DFT results

[r2SCAN] LaPd4Ga2 (P42/mnm): ε_2^inter(3 eV) = 13, ε_2^inter(5 eV) = 5.9
[r2SCAN+rVV10 shifted to the HSE06 gap] PtO2 (R-3m): refractive index in the long-wavelength limit = 2.64, ε_∞ = 6.95, refractive index at 589 nm = 2.78, long-wavelength birefringence = 0.631, double refraction for 589 nm light = 0.716, Abbe number (ν_d) = 15